formula, space group, case, theory, ionization potential (IP) [eV]
ordered CdSe0.5Te0.5(11-20), "P3m1, #156", 13.3 Å thick film, DFT (PBEsol), 5.41
TlBiCl4(010), "Cmmm, #65", 15.2 Å thick film, DFT (PBEsol), 6.34